Calculated properties

Crystal, Symmetry, System, Functional, Remark, Surface energy [J/m2]
Sc₂Co₂Zn(100) surface, "Immm, #71", t_film = 11.8 Å, GGA-PBEsol, -, 1.8
HfCrP, Pnma, "(001) surface, 14.9 Å film", vdW-DF-cx, doubtful: it includes the strain energy of another functional's geometry, 2.6
CoIn8, P-62m, "(10-10) surface, 6.7 Å film", HISS, doubtful: it includes the strain energy of another functional's geometry, 0.6
BaSbAsO₆(112̄0) surface, "P312, #149", t_film = 7.7 Å, r2SCAN+rVV10, doubtful: it includes the strain energy of another functional's geometry, 1.1
LaIrZn, P-6m2, "(11-20) surface, 8.6 Å film", r²SCAN, -, 1.1
Y₄ScS₄(110) surface, "I4/m, #87", t_film = 11.9 Å, GGA-PBEsol, -, 1.1
SrAu₂AgGe(100) surface, "Imm2, #44", t_film = 8.8 Å, PET-OMAD-S (machine-learned potential), -, 0.8
AuAg₃In₈(111) surface, "Pm3̄m, #221", t_film = 11.4 Å, GGA-PBEsol, doubtful, 0.6